First-principles data

Crystal & Symmetry & Functional & Result \\
\hline
lutetium nickel borocarbide (LuNi₂B₂C) & #139 & LDA & DOS near E_F (about ±0.2 eV) 0.507 states/eV per atom \\
CaAg3 & I4/mmm & LDA & DOS near E_F (about ±0.2 eV) 0.419 states/eV per atom; average band velocity magnitude at E_F 7.766 10⁵ m/s \\